First-principles data

compound  symmetry  case  method  remark  result
orthorhombic Al₂CuMg  Cmcm  -  RPBE  not checked against measurements  electron-phonon mass enhancement parameter λ 0.260; a-axis transport EPC constant 0.245; transport electron-phonon coupling constant λtr along b 0.245; transport EPC constant λtr (c axis) 0.238; logarithmic average phonon frequency ω_log 22.3 meV
gaseous Zn(C5Me5)2  -  -  PBE0-D3(BJ)  -  shortest Zn-C distance, centre to ligand 1.982 Å; upper end of the range of central Zn to ligand C distances 3.256 Å; IAO partial charge of the central Zn atom 1.42 e; q_Bader(Zn), central atom 0.91 e
reaction SiHFClI(g) → SiHFI(g) + Cl(g)  -  -  r2SCAN-D4//ωB97X-D3(BJ)  not checked against measurements  BDE at 0 K 4.63 eV
platinum cluster containing 5 atoms, supported on silver(111)  -  most stable structure located, not reacted with the substrate  RPBE  the same calculation in r2SCAN+rVV10 missed its lab check; a larger cell may hold a lower, longer shape; rests on an intact structure that is metastable against reacting with the surface  binding energy per atom relative to isolated adatoms (positive = bound) 0.66 eV; dissociation energy for loss of one atom as an isolated adatom 1.07 eV; ΔE per atom relative to bulk metal 0.98 eV; average binding energy per atom of the supported cluster, free-atom reference (positive = bound) 3.85 eV; E_frag (3 + 2 atoms, fragments adsorbed) 1.33 eV
OH-covered SiO₂ (101) surface (α-cristobalite model) with 4.9 (Si-O)3Si-OH groups per nm²  -  etch step (*O)2SiF2 + HF(g) → (*O)SiF3 + *OH (HF breaking the Si-O back bond; once the site has reacted with 1 HF), lateral cell area of 1.63 nm²  transition-state theory on RPBE//r2SCAN+rVV10  r2SCAN+rVV10 missed its lab check on barriers; a higher saddle may lie on the way  log10 of the rate per empty site in s⁻¹ for gas-phase reactant at 1 Torr crossing the barrier at 25 °C -18.8; log10 of the rate per empty site in s⁻¹ for gas-phase reactant at 1 Torr crossing the barrier at 250 °C -10.0; log10 of the rate per empty site in s⁻¹ for gas-phase reactant at 1 Torr crossing the barrier at 600 °C -5.3; base-10 logarithm of the forward rate constant in s⁻¹ at 25 °C, with the adsorbed state as the initial state -13.7; base-10 logarithm of the forward rate constant in s⁻¹ at 250 °C, with the adsorbed state as the initial state -2.7; base-10 logarithm of the forward rate constant in s⁻¹ at 600 °C, with the adsorbed state as the initial state 3.1
wet-etch step in which HF in water breaks the Si-C bond of the SiC or SiCO model cluster Si(CH₂SiH₃)(OH)₂-CH₂SiH₃  -  explicit solvation by 3 extra waters, 1 molar etchant, dissociative channel  r2SCAN-D4/SMD//B3LYP-D4  this method missed its lab check; no saddle was found, so a constrained structure stands in for it  G_rel of TS3 (forming Si···F bond, 3 H transfers, zero at separated reactants, 25 °C) 117.6 kJ mol⁻¹
self-trapped holes (a peroxide at charge +2) in amorphous In-Ga-Zn oxide (In:Ga:Zn = 1:1:4)  -  on atoms within a few Å of an O site at the top of the valence band, originally bonded to Zn at 1.90 Å, Zn at 2.00 Å, Zn at 2.04 Å, Zn at 2.05 Å  HSE06 (relaxed in HSE06)  a learned potential made the glass; not checked against measurements, and a related check on crystals missed; one site in one model  E_CBM - E(+1/0) 2.04 eV; E(+1/0) - E_VBM 0.40 eV
the reaction CHCHCCHCHO* → CHCHCCHCO* + H* on Cu(111)  -  -  r2SCAN+rVV10//rev-vdW-DF2  the same calculation in rev-vdW-DF2 missed its lab check  reaction barrier measured from the adsorbed reactant 0.92 eV